1. low-density a-InGaZnO4 (ρ = 5.24 g/cm³), O atom (bonded to 2 Ga and 1 Zn at 1.83 to 1.89 Å), quenched sample no. 6, free of defects: r2SCAN with semicore states (remark: such values missed their lab check; a learned potential made the glass) oxygen-17 quadrupolar coupling C_Q 5.73 MHz